the aqueous cleavage of the Si-O bond of Si(OH)3-OC2H5 (a cluster model of deposited SiO2) by HF (3 further explicit waters, etchant at 1 mol/L, associative path) was studied in ωB97M-V/SMD//B3LYP-D4 (remark: this method missed its lab check; in ωB97M-V/SMD it lies below a neighboring minimum, so is no barrier from that side), where its ΔG(TS2, 2 H transfers) vs. separated reactants at 25 °C equals 47.6 kJ/mol.
Within a mean-field microkinetic model on optB88-vdW//rev-vdW-DF2 (worse than guessing on published processes), thermal ALD of Mo on Mo(110) from MoF5, then Al(CH3)3 (doses: 10 Pa for 2 s then 100 Pa for 10 s, with 5 s purges) (remark: this model missed its lab check; saturation is unsure, as dense layers rebuild the surface; no growth of Mo, with solid C favoured; that may be false, as this functional puts deposition too far uphill) is found to have a net Mo gain per ALD cycle at a substrate temperature of 100 °C of 0.00 atoms/nm², a net Mo gain per ALD cycle at a substrate temperature of 200 °C of 0.00 atoms/nm², a net Mo gain per ALD cycle at a substrate temperature of 300 °C of 0.00 atoms/nm² and a net Mo gain per ALD cycle at a substrate temperature of 400 °C of 0.00 atoms/nm².
the wet chemical oxidation of the Ga-As bond in GaAs (cluster model Ga(OH)2(H2O)-AsH2) by aqueous H2O2 (stepwise oxidation mechanism, 6 additional explicit waters, etchant concentration 1 mol/L) was studied in r2SCAN-D4/SMD//B3LYP-D4 (remark: this method missed its lab check; the change with temperature is unreliable; the metal has fewer neighbors than in many solids, so may react far more easily than its film; the metal may hold too few waters; ωB97M-V's barriers on metals are below measured ones), where its common logarithm of the transition-state theory (TST) rate per bond per second in 1 molar etchant at 80 °C equals 4.7.
The etch reaction PdCl2(s) + 2 HBr(g) → PdBr2(g) + 2 HCl(g) of bulk PdCl2 (Pnnm) was studied in r2SCAN+rVV10 (remark: another spin state is close in energy), where its overall reaction energy per removed atom equals 2.37 eV.
Within r2SCAN+rVV10, B3-type BeO with Zn at 25% cation-site occupancy (0 GPa, Be36Zn12O48 quasirandom supercell, single configuration) (remark: the same calculation in HSE06 missed its lab check) is found to have a theoretical bandgap energy (counting any defect levels) of 4.43 eV.
Within transition-state theory with Eckart tunneling on ωB97M-V//ωB97X-D3(BJ), the abstraction Hf(CH3O)4(g) + CH3(g) → Hf(CH3O)3(HCHO)(g) + CH4(g) (remark: not checked against measurements) is found to have a high-pressure-limit log₁₀(reaction efficiency per collision) at 100 °C of -8.7, a high-pressure-limit log₁₀(reaction efficiency per collision) at 200 °C of -7.8, a high-pressure-limit log₁₀(reaction efficiency per collision) at 300 °C of -7.1 and a high-pressure-limit log₁₀(reaction efficiency per collision) at 400 °C of -6.5.
Al(N(CH3)2)3/NiAl(100) (Al-terminated) was studied in RPBE//rev-vdW-DF2 (remark: the same calculation in rev-vdW-DF2 missed its lab check), where its E_ads (negative if bound) equals -1.72 eV and its formation energy (reference phases: Al(s), CH4(g), NH3(g), H2(g)) equals 4.74 eV.
Within TASK on r2SCAN+rVV10 geometries, a shorted capacitor of wurtzite AlN (0001) between Ru(0001) electrodes (16 cation planes thick, hcp Ru strained to fit the film, abrupt single-domain model) (remark: the same calculation in HSE06 missed its lab check; sensitive to the k-mesh) is found to have an electron barrier Φ_e at the interface with negative bound polarization charge of 3.90 eV, an electron barrier height for polarization directed toward the interface of 4.00 eV, a depth of the valence-band maximum below the electrode Fermi level (P away from the interface) of 2.11 eV and a Φ_p (P pointing toward the interface) of 2.01 eV.
Within r2SCAN molecular dynamics, one impact of a neutral 15 eV Ar atom on (100) face of Si0.5Ge0.5 with a dimer reconstruction of 2×1 periodicity and one chemisorbed chlorine per dimer atom (θ = 0°, impact point 0.1 Å from the topmost atom, Cl, trajectory 0.10 Å from Cl sitting 2.0 Å above the top and 0.75 Å from top-level Ge, T = 0 K, depth measured downward from the host's top atom, negative above it) (remark: one trajectory, not a mean) is found to have a projectile depth at 81 fs of -4.19 Å.
Within HSE06 (partly with r2SCAN force constants) + T-matrix and Boltzmann transport, an arsenic interstitial in 4H-SiC (4H polytype, neutral, 1 unpaired electron(s), 1e20 defects/cm³) (remark: the same calculation in r2SCAN missed its lab check; leaves out scattering by the defect's spin or reorientation; from a small supercell, whose images affect the defect strongly) is found to have an average phonon-defect scattering rate at 2 THz of 1.3 ns⁻¹, an average phonon-defect scattering rate at 3 THz of 9.6 ns⁻¹, an average phonon-defect scattering rate at 4 THz of 79 ns⁻¹, an average phonon-defect scattering rate at 6 THz of 360 ns⁻¹, an average phonon-defect scattering rate at 8 THz of 210 ns⁻¹ and an average phonon-defect scattering rate at 12 THz of 150 ns⁻¹.
the reaction of MoOCl3 with SiH2Cl2 to form MoO(SiHCl2)Cl2 and HCl in the gas phase was studied in ωB97X-D3(BJ), where its distance between the newly bonded Mo and Si atoms in the first product equals 2.48 Å, its first-product Mayer bond order for the newly created Mo–Si bond equals 0.96, its Hirshfeld charge of Mo in the first product equals 0.63 e, its d(H–Cl) of the new bond in the second product equals 1.28 Å and its Mayer bond order of the new H-Cl bond in the second product equals 0.99.
the gas-phase ligand exchange TiF4 + TiCl4 → TiClF3 + TiCl3F was studied in ωB97X-D3(BJ), where its Ti–F interatomic distance for the bond that reacts in the first reactant equals 1.74 Å, its MBO of the reacting Ti–F bond in reactant 1 equals 0.98, its Hirshfeld charge of Ti in the first reactant equals 0.84 e, its r(Ti-Cl) for the reacting bond of reactant 2 equals 2.16 Å, its Mayer bond index for the Ti-Cl bond that reacts in the second reactant equals 1.20 and its charge on the titanium centre in the second reactant by Hirshfeld partitioning equals 0.42 e.
Within ωB97M-V/SMD//B3LYP-D4, the intermediate in the aqueous cleavage of the Si-O bond of Si(CH3)2-O in the ring Si(CH3)2O(SiH2O)2 (a cluster model of a low-k organosilicate) by HF2⁻ (3 further explicit waters, etchant at 1 mol/L, associative path; at this point: adduct) is found to have a bond order (Wiberg) of the Si–O linkage to the departing fragment of 0.64, a central Si atomic charge (IAO) of 1.67 e, an IAO charge on the leaving O of -0.98 e and a Wiberg bond index (WBI) for the new Si-F bond of 0.33.
Antisite nitrogen on the gallium sublattice in α-GaN (charge -2, spin 1, about C1 symmetry, nucleus: Ga with 4 N at 1.93 to 1.96 Å, 5.55 Å from the atom with the most spin) was studied in DD-PBE0 on HSE06 geometries (remark: the state is in doubt; the ground state is unsure; the isotropic part lacks core polarization), where its isotropic hf interaction constant a of ⁶⁹Ga equals 8.84 MHz and its b(⁶⁹Ga) (axial hf term, A∥ = a + 2b) equals 0.59 MHz.
Within r2SCAN+rVV10, 6L MoS2 (AbA BcB AbA BcB CaC BcB) (atomic planes listed from the bottom, A/B/C for anions and a/b/c for cations) (remark: not checked against measurements) is found to have an electrostatic potential offset of layer 5 relative to layer 4 (averaged over each layer's atoms, layers labelled from the bottom) of -55.3 mV, a number of electrons transferred per unit area from layer 4 to layer 5 above it of 1.77 ×10¹² cm⁻², an electrostatic potential offset of layer 6 relative to layer 5 (averaged over each layer's atoms, layers labelled from the bottom) of 45.4 mV and a number of electrons transferred per unit area from layer 5 to layer 6 above it of -1.68 ×10¹² cm⁻².
Within DD-PBE0 + transition-state theory with r2SCAN prefactors, interstitial H in amorphous In-W-Zn oxide (In:W:Zn = 3:1:2) (mean over sites) (remark: a learned potential made the glass; not checked against measurements) is found to have a common logarithm of the jump frequency in s⁻¹, lowest-barrier step from H on a metal to a hydroxyl group, charge -1, 100 °C of 0.6, a common logarithm of the jump frequency in s⁻¹, lowest-barrier step from H on a metal to a hydroxyl group, charge -1, 250 °C of 4.1 and a common logarithm of the jump frequency in s⁻¹, lowest-barrier step from H on a metal to a hydroxyl group, charge -1, 400 °C of 6.1.